DFT results

Q: What does HSE06 hybrid DFT give for SrCaZnGa (Amm2)?
A: The density of states within about 0.2 eV of the Fermi level is 0.588 states/eV per atom and the mean Fermi velocity is 4.660 10⁵ m/s.

Task: estimate the MS1 result for AlNb2C2 (Immm).
Answer: density of states within about 0.2 eV of the Fermi level 0.413 states/eV per atom